Simulation summary

Compound	Space group	System	Theory	Distance between the top and bottom atomic planes of the slab [Å]	Shortest interatomic distance [Å]
TlHClBr	Cm	(010) surface, 7.5 Å film	DFT (PBEsol)	5.331	1.379